DyMn2O6 (P-31m, No. 162) by PBEsol (remark: not the ground state) → density of states N(E) averaged over approximately EF ± 0.2 eV 1.411 states/eV per atom, spin polarisation in the vicinity of the Fermi level -31.68 %, highest spin magnetic moment among all atomic sites 4.992 μ_B
RhPt (Pm-3m, No. 221) by LDA → density of states N(E) averaged over approximately EF ± 0.2 eV 1.598 states/eV per atom, average vF 3.502 10⁵ m/s, intraband plasma frequency ωp (isotropic average) 7.894 eV, directionally averaged resistivity–mean free path product 4.697 10⁻¹⁶ Ω m²
PdNi2Ga (P4/mmm, No. 123), -0.8% biaxial strain in the (110) plane by revTPSS → density of states N(E) averaged over approximately EF ± 0.2 eV 0.747 states/eV per atom, average vF 2.853 10⁵ m/s, spin polarisation in the vicinity of the Fermi level -56.06 %, highest spin magnetic moment among all atomic sites 0.389 μ_B
Nb5W (C2/m, No. 12) by r2SCAN → density of states N(E) averaged over approximately EF ± 0.2 eV 1.190 states/eV per atom
TiMoRu2 (Cmcm, No. 63), on the lattice of TiTaRu2 by OFR2 → density of states N(E) averaged over approximately EF ± 0.2 eV 0.978 states/eV per atom
TiPd2Cd (P4/mmm, No. 123) by TM → density of states N(E) averaged over approximately EF ± 0.2 eV 0.803 states/eV per atom, average vF 3.326 10⁵ m/s
Hf3Fe2Ni (P4/mmm, No. 123), +2% uniaxial strain along [100] by WC → density of states N(E) averaged over approximately EF ± 0.2 eV 0.850 states/eV per atom, E_strained − E_unstrained 4.262 meV per atom, uniaxial tensile stress (negative in compression) 4.138 GPa
Sc4InGeC2 (P-6m2) by LDA → density of states N(E) averaged over approximately EF ± 0.2 eV 0.513 states/eV per atom
LaPtAl3 (I4mm, No. 107), on the lattice of SrPtAl3 by HSE06 → density of states N(E) averaged over approximately EF ± 0.2 eV 0.397 states/eV per atom
HfPtNiZn (F-43m, No. 216), +1% biaxial strain in the (111) plane by LDA → density of states N(E) averaged over approximately EF ± 0.2 eV 0.561 states/eV per atom, average vF 5.042 10⁵ m/s, E_strained − E_unstrained 2.438 meV per atom, mean in-plane stress σ∥ (positive = tensile) 2.723 GPa
Pd3GeSi2 (P4/mmm, No. 123) by TM → density of states N(E) averaged over approximately EF ± 0.2 eV 0.392 states/eV per atom
ZrCoNi4 (F-43m), at 2.5 GPa by HSE12s (remark: doubtful: the run may have ended in a false, metastable or unconverged electronic or spin state) → density of states N(E) averaged over approximately EF ± 0.2 eV 0.409 states/eV per atom, spin polarisation in the vicinity of the Fermi level -0.73 %, highest spin magnetic moment among all atomic sites 1.969 μ_B
ordered Ta0.5Nb0.5Au (P4/mmm, No. 123) by PBEsol (remark: doubtful) → density of states N(E) averaged over approximately EF ± 0.2 eV 0.754 states/eV per atom, average vF 4.397 10⁵ m/s
YHfZr2 (Cmmm) by OFR2 → density of states N(E) averaged over approximately EF ± 0.2 eV 1.454 states/eV per atom, average vF 3.801 10⁵ m/s
VMn2 (I4/mmm, No. 139) by HSE06 → density of states N(E) averaged over approximately EF ± 0.2 eV 0.768 states/eV per atom, average vF 3.896 10⁵ m/s
SrAg2Si2 (I4/mmm, No. 139), on the lattice of SrAg2Zn2 by r2SCAN → density of states N(E) averaged over approximately EF ± 0.2 eV 0.335 states/eV per atom, intraband plasma frequency ωp (isotropic average) 5.378 eV, ħω_p,ab 4.794 eV, Drude plasma frequency for light polarized along c 6.387 eV, directionally averaged resistivity–mean free path product 14.54 10⁻¹⁶ Ω m², ρ0λ within the basal plane 17.85 10⁻¹⁶ Ω m²
Sc2Si (P-62m, No. 189) by optB86b-vdW → density of states N(E) averaged over approximately EF ± 0.2 eV 1.330 states/eV per atom
PdAuAgIn (I-4m2, No. 119), -1.2% biaxial strain in the (100) plane by HSE06 → density of states N(E) averaged over approximately EF ± 0.2 eV 0.295 states/eV per atom, average vF 12.35 10⁵ m/s, E_strained − E_unstrained 1.484 meV per atom, mean in-plane stress σ∥ (positive = tensile) -1.226 GPa
WPt2 (Immm, No. 71) by PBEsol+SOC → density of states N(E) averaged over approximately EF ± 0.2 eV 0.558 states/eV per atom
Si5C (I-4m2, No. 119), +0.75% biaxial strain in the (001) plane by r2SCAN+D3(BJ) → density of states N(E) averaged over approximately EF ± 0.2 eV 0.028 states/eV per atom
NbMoPd (P4/nmm, No. 129), -2% biaxial strain in the (001) plane by PBEsol → density of states N(E) averaged over approximately EF ± 0.2 eV 0.656 states/eV per atom, E_strained − E_unstrained 12.71 meV per atom, mean in-plane stress σ∥ (positive = tensile) -6.330 GPa
CrPt2 (Immm, No. 71) by optB86b-vdW (remark: not the ground state; doubtful) → density of states N(E) averaged over approximately EF ± 0.2 eV 0.897 states/eV per atom, average vF 3.560 10⁵ m/s
VWRhNi (Pmmm, No. 47), on the lattice of VWRhPt by LDA → density of states N(E) averaged over approximately EF ± 0.2 eV 0.756 states/eV per atom, average vF 4.127 10⁵ m/s, highest spin magnetic moment among all atomic sites 0.000 μ_B
rutile NbO2 (P42/mnm), on the lattice of MoO2 by LDA → density of states N(E) averaged over approximately EF ± 0.2 eV 0.791 states/eV per atom